First-principles data

LDA predicts that SrNiGa3 (100) (I4mm) (10.7 Å thick layer) (remark: doubtful: it includes the strain energy of another functional's geometry) has a surface energy per unit area of 1.2 J m⁻².